Computed values

Na2Cu2F7 in Imma
functional: r2SCAN+U
formation energy per atom: -2.2 eV atom⁻¹

Ge$_{2}$Se$_{3}$ in C2
functional: r2SCAN+rVV10
average volume per atom: 28 A^3/atom